DFT results

r²SCAN+rVV10//rev-vdW-DF2 run on Rh(C2H4)2Cp adsorbed on Rh(100) (remark: the same calculation in rev-vdW-DF2 missed its lab check on binding energies; an adsorbate's ring lies on the surface, and has nearly left its metal; some starts fell apart, so it may be short-lived) finished: Gibbs adsorption energy within the harmonic approximation at 200 °C and 10 Pa = -2.80 eV, Gibbs adsorption energy within the harmonic approximation at 300 °C and 10 Pa = -2.52 eV, Gibbs adsorption energy within the harmonic approximation at 400 °C and 10 Pa = -2.23 eV
rev-vdW-DF2 run on Al(Me-amd)Cl₂ on RuAl(110) terminated by both Al and Ru, Me-amd: N,N'-dimethylacetamidinate (remark: this method missed its lab check on binding energies) finished: Gibbs adsorption energy within the harmonic approximation at 200 °C and 10 Pa = -0.64 eV, Gibbs adsorption energy within the harmonic approximation at 300 °C and 10 Pa = -0.32 eV, Gibbs adsorption energy within the harmonic approximation at 400 °C and 10 Pa = 0.00 eV